Calculated properties

## Be$_8$Cd$_8$Sn$_{16}$AsP$_{31}$ (110) (space group P1)
r²SCAN results
surface energy γ: 0.83 J m-2

## AlB2-type CaGa$_2$ (11$\bar{2}$2)
r²SCAN results
surface energy γ: 0.98 J m-2

## Gd$_4$PbSb$_2$ (213) (space group I$\bar{4}$2d)
r2SCAN+rVV10 results
surface energy γ: 1.18 J m-2

## RbGd$_2$AgS$_4$ (110) (space group Cmcm)
r2SCAN+rVV10 results
surface energy γ: 0.69 J m-2

## Pb$_2$TmSbO$_6$ (101) (space group C2/c)
r²SCAN results
surface energy γ: 1.02 J m-2

## MgNiO$_2$ (110) (space group P4/mmm)
r²SCAN results
surface energy γ: 1.12 J m-2

## Cs$_{16}$SrHg$_7$I$_8$Br$_{24}$ (001) (space group Cm)
r²SCAN results
surface energy γ: 0.07 J m-2

## Pd$_3$Se$_4$ (100) (space group Fd$\bar{3}$m)
r2SCAN+rVV10 results
surface energy γ: 0.76 J m-2

## Ag$_2$SiS$_3$ (001) (space group P2$_1$/c)
r²SCAN results
remark: may be polar
surface energy γ: 0.65 J m-2

## Cu$_{16}$Hg$_7$RuSi$_8$Te$_{24}$S$_8$ (11$\bar{2}$) (space group Cm)
r2SCAN+rVV10 results
surface energy γ: 0.49 J m-2

## GaB$_{15}$As$_8$P$_8$ (001) (space group C2)
r²SCAN results
remark: may be polar
surface energy γ: 1.86 J m-2

## Ag2MgGeS4 (space group I-4), (101) surface
r2SCAN+rVV10 results
remark: may be polar
surface energy γ: 0.63 J m-2